CH₃CH(CH₃)OH on Mo(110) with 4.5 preadsorbed N(CH₃)₂ per nm², 1.12 nm² cell
functional: r2SCAN+rVV10//rev-vdW-DF2
remark: the same calculation in rev-vdW-DF2 missed its lab check on clean surfaces; it binds differently on the clean surface
change in adsorption energy from the clean surface (positive if weaker): 0.82 eV

bilayer of GaSe-type Ga2SSe (Se-Ga-Ga-S from the bottom) on HfS2 in AbC BccB stacking, sites lettered from the bottom, anions in capitals, strained to a common lattice
functional: rev-vdW-DF2 with spin-orbit coupling
remark: not checked against measurements
theoretical band gap: 0.67 eV

amorphous MgAl2O4, one He atom, at one cell's bottleneck, in a ring of 4 Al and 4 O atoms, centred 1.67 Å from the nearest atom of the undisturbed glass, closest contact He to Al 2.00 Å
functional: PBE0-D3(BJ) on r2SCAN+rVV10 geometries
remark: not checked against measurements; a learned potential made the glass; bonds of the glass change
barrier to permeation (highest point of the easiest path through the glass, relative to the free gas): 1.61 eV
barrier to diffusion (highest point of the easiest path through the glass, relative to the lowest site): 1.39 eV

2H-WS₂, H-Cl pair (Hᵢ–Cl_S), 2H polytype, at the measured lattice, charge -1, Cs symmetry, local vibrational mode: the 3rd highest of 5
functional: GGA-PBEsol
harmonic wavenumber: 813 cm-1

θ-Al₂O₃ (C2/m), Si-N pair (Si_Al–N_O), charge +1, spin 1/2, on the Al site with 4 O at a mean 1.77 Å and the O site with 3 Al at a mean 1.79 Å, about C1 symmetry, nucleus: O with 3 Al at 1.77 to 1.88 Å, 2.58 Å from the atom with the most spin
functional: DD-PBE0 on HSE06 geometries
isotropic ¹⁷O hyperfine coupling a: -23.2 MHz
axial ¹⁷O hyperfine coupling b (A∥ = a + 2b): -10.5 MHz
quadrupole coupling eQVzz/h of ¹⁷O: 2.97 MHz
net spin on the atom (in its Voronoi cell): 0.058 electrons

Ge(100)(2×1) with two F atoms per dimer (one on each Ge), etch step (*Ge)2(*GeF)GeF + MeOH(g) → (*Ge)2(*GeF)Ge(OCH3) + HF(g) (MeOH replacing F), 1.28 nm² cell
functional: transition-state theory on HSE06-D3(BJ)//r2SCAN+rVV10 with a ωB97M-V cluster correction
remark: r2SCAN+rVV10 missed its lab check on barriers; the products lie above the transition state
log10 of the rate of crossing the barrier in s⁻¹ (from the gas at 1 Torr, per free site, 25 °C): 4.2
log10 of the rate of crossing the barrier in s⁻¹ (from the gas at 1 Torr, per free site, 250 °C): 2.9
log10 of the rate of crossing the barrier in s⁻¹ (from the gas at 1 Torr, per free site, 600 °C): 2.4
log10 of the rate constant of crossing the barrier in s⁻¹ (from the adsorbed state, 25 °C): 4.6
log10 of the rate constant of crossing the barrier in s⁻¹ (from the adsorbed state, 250 °C): 7.8
log10 of the rate constant of crossing the barrier in s⁻¹ (from the adsorbed state, 600 °C): 9.5

monoclinic HfO₂, Cu-Zr pair (Cuᵢ–Zr_Hf), charge +1, atom: Cu with 4 O at 1.91 to 2.44 Å, 2 Hf at 2.57 to 2.68 Å and 1 Zr at 2.70 Å, part of the defect
functional: PBEsol ΔSCF on r2SCAN geometries
remark: such values missed their lab check, which had only other elements
core-level Cu 2p binding-energy shift (relative to Cu on Hf's site at charge -3): 3.12 eV

SiH₃SiH₂SiH₂ on CoSi(100) with mixed Co/Si termination and a Me-amd precoverage of 3.2 per nm², 1.56 nm² cell, Me-amd: N,N'-dimethylacetamidinate
functional: rev-vdW-DF2
remark: this method missed its lab check on clean surfaces; an adsorbate has partly split; an adsorbed state may be short-lived; the layer has a lower arrangement that the search missed; the clean surface was searched harder than the layer; the clean surface's cell may differ in width
change in adsorption energy from the clean surface (positive if weaker): 2.73 eV

hydroxylated bixbyite In2O3(111), with 3.4 bridging OH per nm², reaction O-InMe2* → O-In(CH2)* + CH4 (hydrogen transfer between ligands; following O-H* + InMe3 → O-InMe2* + CH4; the grafted In is bonded to one O and one OH of the surface), 1.78 nm² cell
functional: HSE06-D3(BJ)//r2SCAN+rVV10
remark: not checked against measurements; charge probably enters the slab's conduction band, so it's sensitive to the k-mesh and method; its electronic state is in doubt
reaction energy (to the separated products): 2.05 eV
reaction energy (to the adsorbed products, before desorption): 1.86 eV
desorption energy of the gaseous product: 0.20 eV

2H-MoTe₂ (P63/mmc) substitutionally doped with iodine to 5.4×10²⁰ cm⁻³ (2.08% of the tellurium sites), bulk layered crystal, periodic array of neutral dopants, at the undoped r2SCAN+rVV10 lattice, no spin-orbit coupling
functional: TASK on r2SCAN+rVV10 geometries
remark: not checked against measurements; the conduction band edge is ill-defined
shift on doping of the lowest level into which the conduction band edge splits (majority spin): -0.141 eV
spectral weight of the lowest level into which the conduction band edge splits (majority spin): 39 %
shift on doping of the second-lowest level into which the conduction band edge splits (majority spin): -0.013 eV
spectral weight of the second-lowest level into which the conduction band edge splits (majority spin): 55 %

HfSiO4 (I41/amd), Mn on Hf's site, charge +1, spin 2, about Cs symmetry, nucleus: Si with 4 O at 1.57 to 1.66 Å, 3.52 Å from the atom with the most spin
functional: DD-PBE0 on HSE06 geometries
remark: the ground state is unsure
net spin on the atom (in its Voronoi cell): -0.015 electrons

rock salt MgO, S substituting for O, charge +3, spin 1/2, about C1 symmetry, nucleus: S with 1 O at 1.69 Å and 6 Mg at 2.20 to 2.74 Å, part of the defect and with the most spin
functional: PBEsol on HSE06 geometries
remark: this charge is never the stable one; the isotropic part lacks core polarization
isotropic ³³S hyperfine coupling a: 19.1 MHz
axial ³³S hyperfine coupling b (A∥ = a + 2b): 39.2 MHz